First-principles data

Task: estimate the r²SCAN+rVV10 result for a bilayer of PtSSe (S-Pt-Se from the bottom) on PtSe2 in AbC BcA stacking (sites lettered from the bottom, anions in capitals, strained to a common lattice) (remark: not checked against measurements).
Answer: E<sub>rel</sub> (reference: AbC AbC stacking) 31.06 meV per unit cell, interlayer distance between facing atomic planes 3.070 Å, Δφ (electrostatic potential in vacuum, above minus below) 556.2 mV, ω<sub>shear</sub> (rigid layers) 12.9 1/cm, layer-breathing phonon frequency with the layers treated as rigid 27.4 1/cm and areal density of electrons transferred from the bottom to the top layer 5.22 ×10¹² cm⁻²

Task: estimate the rev-vdW-DF2 result for an ordered monolayer of the carboxylic acid C13H10O2 (R-COOH → RCOO* + ½ H2, R = biphenyl-4-yl) on bare Cu(100) (5.26 molecules per nm², 2 per cell) (remark: this kind of calculation missed its lab check; such changes were mostly too negative).
Answer: work-function modification Δϕ due to the coating -1.35 eV

Task: estimate the LC-ωPBE-D3(BJ)/SMD//B3LYP-D4 result for the aqueous cleavage of the Si-N bond of Si(OH)-NH at a corner of the cage Si4(NH)6, whose other corners bear H (a cluster model of silicon nitride) by H3PO4 (3 further explicit waters, etchant at 1 mol/L, associative path) (remark: this method missed its lab check).
Answer: relative free energy ΔG of the adduct IM1 at 25 °C (separated reactants taken as zero) -37.6 kJ/mol, G(INT2, adduct) − G(separated reactants) at 25 °C -41.2 kJ/mol, ΔG of TS2 vs. separated reactants (H transfer, 25 °C) -42.0 kJ/mol and ΔG(INT3, adduct) vs. separated reactants at 25 °C -46.6 kJ/mol

Q: What does ωB97M-V/SMD//B3LYP-D4 give for the third intermediate in the aqueous cleavage of the Ge-N bond of GeF3-NH2 (a cluster model of the oxidised surface of a nitride of Ge) by H2O2 (keeping its O-O bond) (3 further explicit waters, etchant at 1 mol/L, associative path; at this point: adduct)?
A: The Wiberg index of the scissile Ge–N bond to the leaving group is 0.55, the q<sub>IAO</sub>(central Ge) is 1.86 e, the IAO charge on the leaving N is -0.75 e and the Wiberg index of the Ge–O bond just formed is 0.71.

Q: What does r²SCAN+rVV10 give for the band of the Mo-C stretch of CH3 bonded to Mo and Si (mixed with the skeletal bend at Si bonded to three C and three Mo; symmetric Mo-Si stretch of Si bonded to three C and three Mo; one mode per cell) at the reacting site before the step Cl* + SiMe3* → SiMe3Cl (earlier: SiMe3Cl dissociates at its bond to Cl) on bare molybdenum (110) substrate (1.1 nm² cell) (remark: such values missed their lab check in r2SCAN+rVV10)?
A: The harm. freq. is 337 1/cm and the harmonic wavenumber after deuteration (H → D) is 294 1/cm.

Q: What does r2SCAN give for V<sub>Al</sub> in rhombohedral perovskite lanthanum aluminate (net spin 0 μB at charge -1 and 1 μB at charge -2) (remark: one charge is never the lowest (negative U); the spin is unsure)?
A: The mass-weighted atomic displacement between the relaxed -1 and -2 charge states is 7.16 amu^½ Å and the largest atomic displacement between the -1 and -2 charge states is 1.03 Å.

Q: What does transition-state theory on rev-vdW-DF2//r²SCAN+rVV10 give for the ligand transfer F* + AlCl(CH3)2 → CH3* + AlFCl(CH3), which hands CH3 to a top Sn atom (originally bonded to 6 F) on SnF4(001) (1.65 nm² cell) (remark: r2SCAN+rVV10 missed its lab check on barriers; a higher saddle may lie on the way; the barrier may be largely the molecule's release from another site)?
A: The log10 of the rate per vacant site in s⁻¹ for barrier crossing from the gas phase, 1 Torr and 150 °C is -0.9, the log10 of the rate per vacant site in s⁻¹ for barrier crossing from the gas phase, 1 Torr and 250 °C is -1.0, the log10 of the rate per vacant site in s⁻¹ for barrier crossing from the gas phase, 1 Torr and 350 °C is -1.0, the log10 k (k in s⁻¹) at 150 °C, starting from the adsorbed state is 4.5, the log10 k (k in s⁻¹) at 250 °C, starting from the adsorbed state is 5.8 and the log10 k (k in s⁻¹) at 350 °C, starting from the adsorbed state is 6.8.

Q: What does r2SCAN give for interstitial Zn in IrSi [Pnma] (remark: not checked against measurements)?
A: The solution energy of Zn relative to bulk Zn is 2.09 eV.

Task: estimate the ωB97X-D3(BJ) result for the gas-phase proton-transfer reaction Mo(CH<sub>3</sub>O)<sub>2</sub>Cl<sub>3</sub> + CH<sub>3</sub>OH → Mo(CH<sub>3</sub>O)<sub>3</sub>Cl<sub>2</sub> + HCl.
Answer: reacting Mo-Cl bond length in reactant 1 2.24 Å, MBO of the reacting Mo–Cl bond in reactant 1 1.12, atomic charge of Mo in the first reactant from Hirshfeld population analysis 0.78 e, r(H-O) for the reacting bond of reactant 2 0.96 Å and Mayer bond order of the reacting H-O bond in the second reactant 0.98

Q: What does HSE06 give for the Si<sub>Ga</sub>-Te<sub>P</sub> associate in zinc-blende gallium phosphide [F-43m, no. 216] (charge +1, spin 1/2, about C3v symmetry, nucleus: Si with 3 P at 2.24 Å and 1 Te at 2.87 Å, part of the defect and with the most spin) (remark: this charge is never the stable one; the isotropic part lacks core polarization)?
A: The isotropic part of the ²⁹Si hyperfine tensor is -228 MHz and the axial component b of the ²⁹Si hyperfine tensor (A∥ = a + 2b) is -46.8 MHz.

Task: estimate the r²SCAN+rVV10 result for the etch step Cl2(g) → Cl (on the site's neighbour Si) + Cl (on the site's own Si), with the surface's Si-Si parted (the first reaction of Cl2 near the Si-Si back bond of (*O)(*Si)(*SiCl)SiCl; O inserted in one of its back bonds) on chlorine-passivated Si(100)-2×1 surface with one chlorine atom on each dimer atom (1.18 nm² cell) (remark: its k-points omit Γ, so the gap may be too wide).
Answer: E<sub>HOMO</sub> − E<sub>vac</sub> of the slab before reaction -6.27 eV and slab LUMO energy vs. vacuum before the reaction step -4.56 eV

Task: estimate the B3LYP-D4/C-PCM result for the intermediate in the aqueous cleavage of the Si-O bond of Si(CH2SiH3)(OH)2-OSiH3 (a cluster model of a low-k film or a silane's monolayer) by HF2⁻ (3 further explicit waters, etchant at 1 mol/L, associative path; at this point: adduct).
Answer: d(Si–O) for the bond to the leaving group 1.766 Å, Si-F bond length (entering group) 1.817 Å and ∠(new bond, bond to LG) 176 °

Task: estimate the r²SCAN+rVV10 result for the reaction MeOH → OMe* + H* (dissociative adsorption) on bare monoclinic HfO<sub>2</sub>(-111) (1.31 nm² cell).
Answer: product-state change in the outward cell dipole, referenced to the surface before the step 0.03 e Å

Task: estimate the binary-encounter-Bethe (BEB) theory on G0W0 levels//ωB97X-D3(BJ) result for gaseous Ru(EtCp)Me(CO) (name: carbonyl(ethylcyclopentadienyl)(methyl)ruthenium) (remark: not checked against measurements).
Answer: total EI cross section (8 eV) 0.0964 Å², total EI cross section (10 eV) 1.18 Å², total EI cross section (12 eV) 2.79 Å², total EI cross section (15 eV) 6.03 Å², total EI cross section (20 eV) 12.7 Å² and total EI cross section (30 eV) 22.1 Å²

Task: estimate the r2SCAN result for the Al<sub>Hf</sub>-La<sub>Hf</sub> associate in HfZrO<sub>4</sub> (HZO) [Pc, no. 7] (polar orthorhombic phase, Hf and Zr in alternate (001) planes, charge -2, atom: O with 2 Zr at 2.02 to 2.19 Å and 1 Hf at 2.05 Å, 2.9 Å from the defect).
Answer: ground-state Bader charge of O -1.30 e and Δq<sub>Bader</sub>(O) relative to the pristine bulk 0.04 e

Q: What does HSE06 on r²SCAN geometries give for an O atom (bonded to 1 In and 2 Ga; 3.50 Å from the defect) at interstitial H (charge -1; as a hydroxyl; nearest metals Ga at 2.4 Å, In at 2.7 Å, Ga at 2.8 Å, Ga at 3.1 Å and Ga at 3.2 Å) in amorphous In-Ga oxide (In:Ga = 1:2) (remark: such values missed their lab check; a learned potential made the glass; metals trap two of the electrons, and in HSE06 such forms are almost never as stable as charge +1; includes a lasting rearrangement of the glass)?
A: The ¹⁷O C_Q is -5.58 MHz.

Q: What does rev-vdW-DF2//r²SCAN+rVV10 give for the reaction N-H* + SiH2(NEt2)2 → N-SiH2(NEt2)* + HNEt2 (first ligand exchange) on (101)-oriented alpha-cristobalite SiO<sub>2</sub> with a surface concentration of 4.9 NH<sub>2</sub>/nm2 (1.63 nm² cell) (remark: not checked against measurements; the surface is metastable, as it has a lower form)?
A: The pre-reaction adsorption energy (negative = energetically favorable) is -0.84 eV, the reaction energy from separated reactants to separated products is -0.36 eV, the overall reaction energy at the most favourable site found (isolated reactants → isolated products) is -0.48 eV, the relative energy of the adsorbed product state before desorption (separated reactants = 0) is -0.70 eV and the volatile by-product desorption energy is 0.35 eV.

Q: What does ωB97M-V/SMD//B3LYP-D4 give for the aqueous cleavage of the Mo-O bond of MoO2(OH)-OMoO2OH (a cluster model of MoO3) by F⁻ (1 further explicit water, etchant at 1 mol/L, a path on which the metal first binds the new group) (remark: this method missed its lab check; the change with temperature is unreliable; the metal has fewer neighbors than in many solids, so may react far more easily than its film; the metal may hold too few waters; with so few waters the barrier may be far off; ωB97M-V's barriers on metals are below measured ones; forms with a further bridge, which can be much lower, were left out)?
A: The maximum Gibbs energy rise from the reactants or any minimum to a later transition state at 80 °C is 40.8 kJ/mol and the log10 of the Eyring rate constant per bond (s⁻¹) at 80 °C and 1 M etchant is 6.8.

Q: What does HSE06 on r²SCAN geometries give for an H atom (of a hydroxyl; nearest O at 0.968 and 2.71 Å; its O has Zn at 2.06 Å (which has 4 O), Zn at 2.08 Å (4 O), Zn at 2.08 Å (4 O)) at interstitial H (charge -1; as a hydroxyl; nearest metals Zn at 2.4 Å, Zn at 2.6 Å, Zn at 2.6 Å, Zn at 2.6 Å and Zn at 2.7 Å) in amorphous Ga-Zn mixed oxide with a molar Ga-to-Zn ratio of 1:2 (remark: such values missed their lab check, which had only other elements; a learned potential made the glass; metals trap two of the electrons, and in HSE06 such forms are almost never as stable as charge +1; includes a lasting rearrangement of the glass)?
A: The ²H QCC (C_Q) is 0.295 MHz and the η<sub>Q</sub> is 0.04.

Q: What does HSE06 give for the Si<sub>Al</sub>-Zr<sub>Al</sub> associate in sapphire (alumina) (in its lowest form at each charge) (remark: the pair may not be bound; its two charges lie on unlike sites or axes; not checked against measurements)?
A: The thermodynamic transition level ε(+2/0) relative to the valence band maximum at a hydrostatic volumetric strain of -1.5% is 5.538 eV, the thermodynamic transition level ε(+2/0) relative to the valence band maximum at a hydrostatic volumetric strain of +1.5% is 5.331 eV, the thermodynamic transition level ε(+2/0) relative to the valence band maximum under -2% biaxial strain in the (001) plane is 5.614 eV, the thermodynamic transition level ε(+2/0) relative to the valence band maximum under +2% biaxial strain in the (001) plane is 5.038 eV, the defect level E(+2/0) − E<sub>v</sub> in the most stable orientation, uniaxially stressed along [100] to -1% strain is 5.465 eV and the defect level E(+2/0) − E<sub>v</sub> in the most stable orientation, uniaxially stressed along [100] to +1% strain is 5.364 eV.

Q: What does rev-vdW-DF2 give for the bond scission of adsorbed CH<sub>3</sub>C(O)<sub>2</sub>CHC(CH<sub>3</sub>)O that gives CH<sub>3</sub>C(O)<sub>2</sub>CHC(CH<sub>2</sub>)O* and H* on iridium (100)?
A: The carbon-hydrogen distance in the activated complex (bond being broken) is 1.33 Å, the modulus of the imaginary harmonic frequency of the transition structure on a rigid slab is 439 1/cm, the total net Bader charge of the adsorbed species in the TS geometry is -1.18 e and the zero-point energy contribution to the forward activation barrier is -0.13 eV.

Task: estimate the LAK ΔSCF on r²SCAN geometries result for a Hf atom (bonded to 6 O at 2.02 to 2.71 Å and 1 N at 2.14 Å; bonded to the added N; 3.0 Å into the orthorhombic Hf0.5Zr0.5O2 from the electrode's outer plane that the polarization points away from) at N on O's site (1.3 Å outside the electrode's outer plane that the polarization points away from) in a stack of W(001)/orthorhombic Hf<sub>0.5</sub>Zr<sub>0.5</sub>O<sub>2</sub>/W(001) stack with 6.0 extra O atoms per nm² (remark: atoms' shifts narrowly missed their lab check; one small model of the interface; the stack has a lower, rebuilt form; the shift's zero is unsure by a few tenths of an eV; the frozen core made Hf's shifts 21% too large in test molecules).
Answer: Hf 4f BE shift with respect to the mean pristine orthorhombic Hf<sub>0.5</sub>Zr<sub>0.5</sub>O<sub>2</sub> line between 3 and 5.5 Å from the metal -0.48 eV

Task: estimate the DD-RSH-CAM result for vanadium at the Ga position in CuAu-I AlAs<sub>2</sub>Ga (an ordered alloy).
Answer: shortest V–As separation, defect charge 0 2.48 Å, distance of the V atom from the lattice site, charge 0 0.02 Å, shortest V–As separation, defect charge -1 2.54 Å and distance of the V atom from the lattice site, charge -1 0.15 Å

Task: estimate the r²SCAN+rVV10//rev-vdW-DF2 result for the bond scission of adsorbed (CH<sub>3</sub>)<sub>3</sub>CNH<sub>2</sub> that gives CH<sub>3</sub>C(CH<sub>2</sub>)(CH<sub>3</sub>)NH<sub>2</sub>* and H* on cobalt (0001) (remark: not checked against measurements).
Answer: ΔE of reaction with adsorbates at infinite separation 0.05 eV

Task: estimate the rev-vdW-DF2 result for solid Zr(C13H14)(OMe)(Me) (C13H14 has SMILES CC(C)(c1ccc[cH-]1)c1ccc[cH-]1) (molecular crystal, space group P21/c, 4 formula units per primitive cell) (remark: this method missed its lab check on differences between like compounds; probably too high, as the crystal has no thermal expansion or disorder).
Answer: molar sublimation entropy Δ_subS_m(298 K, 1 bar) 227 J/(mol K)

Task: estimate the HSE06+D3(BJ) result for V_W in the near-interface region of amorphous HfO<sub>2</sub> on a WS<sub>2</sub> monolayer (3.1 Å into the monolayer WS2 from interface 2, at a site bonded to 6 S) (remark: one site in one model).
Answer: net spin moment of the cell at charge +2 0.00 μB and closest S–S distance across the vacancy at charge +2 2.91 Å

Task: estimate the DD-RSH-CAM result for Pd<sub>Al</sub> in Al<sub>8</sub>As<sub>7</sub>Sb [F-43m, no. 216] (an ordered alloy, on the 16e site with 3 As + 1 Sb neighbours at a mean 2.49 Å) (remark: less sure for a partly filled d or f shell; a lower state may be missing).
Answer: (1+/0) thermodynamic transition level above the valence band edge 0.26 eV, (1+/0) thermodynamic transition level below the conduction band edge 1.52 eV, (0/1-) thermodynamic transition level above the valence band edge 0.96 eV and (0/1-) thermodynamic transition level below the conduction band edge 0.82 eV

Task: estimate the HSE06 on r²SCAN geometries result for an In atom (bonded to 5 O at 2.07 to 2.22 Å) in amorphous In-Ga mixed oxide with a molar In-to-Ga ratio of 1:1 (defect-free, quenched sample 5) (remark: such values missed their lab check, which had only other elements; a learned potential made the glass).
Answer: ¹¹⁵In NMR quadrupolar coupling parameter C_Q 191 MHz

Task: estimate the RPBE + a Boltzmann size-effect model result for TiRuP [P-62m] ((11-20) top surface, current along [0001], single crystal with fully diffuse surfaces) (remark: not checked against measurements; its bulk resistivity comes from a calculation that missed its lab check; the phonons aren't converged; the lattice has imaginary phonons at 295 K in one or more functionals; the mean free path is too short for Boltzmann transport to be reliable).
Answer: ρ(295 K) of a square wire, w = h = 5 nm 206 μΩ·cm, ρ(295 K) of a square wire, w = h = 10 nm 202 μΩ·cm and ρ(295 K) of a square wire, w = h = 20 nm 200 μΩ·cm

Q: What does HSE06 give for N<sub>O</sub> in zircon-type ZrSiO<sub>4</sub> (charge +3, spin 1, about C1 symmetry, nucleus: O with 1 Si at 1.63 Å and 2 Zr at 2.12 to 2.35 Å, 2.7 Å from the atom with the most spin) (remark: this charge is never the stable one; a lower, rearranged state exists)?
A: The ¹⁷O Fermi contact term is -4.43 MHz, the anisotropic ¹⁷O hyperfine coupling constant b (A∥ = a + 2b) is -2.26 MHz, the electric quadrupole interaction constant eQV_zz/h of O-17 is -2.97 MHz, the quadrupolar asymmetry parameter η<sub>Q</sub> is 0.83, the N↑ − N↓ in the atom's Voronoi cell is 0.024 electrons and the s-projected spin magnetization within the atom's PAW sphere is 0.001 electrons.

Task: estimate the r²SCAN molecular dynamics result for the Se primary knock-on atom (PKA) in WSe<sub>2</sub> (tungsten diselenide) (2H polytype, bonded to 3 W, 168-atom cell at 0 K, at r2SCAN+rVV10's lattice, kicked about 3° off [11-20], 47° from pointing at a bonded neighbour, on a line that passes 0.2 Å from the Se atom 3.3 Å ahead, one trajectory after a recoil of 29.7 eV).
Answer: potential energy relative to the perfect crystal at 695.14 fs 16.01 eV and potential energy relative to the perfect crystal at 1037.85 fs 13.35 eV

Q: What does LAK ΔSCF on r²SCAN geometries give for a Hf atom (bonded to 5 O at 1.95 to 2.43 Å; 4.1 Å from the defect's centre; 2.7 Å into the monoclinic HfO2(001) from the electrode's outer plane) at a Ti vacancy (in the electrode's outer plane) in a stack of monoclinic-phase HfO<sub>2</sub>(001) capacitor with Ti<sub>3</sub>AlC(001) electrodes (remark: atoms' shifts narrowly missed their lab check; one small model of the interface; atoms move off their sites; the stack's own moments are left out; without the defect, a final state screened by an electron from the metal, up to 1 eV under the poorly screened one; a final state screened by an electron from the metal, up to 1 eV under the poorly screened one; the frozen core made Hf's shifts 21% too large in test molecules)?
A: The change in the same atom's Hf 4f binding energy on introducing the defect is 0.00 eV.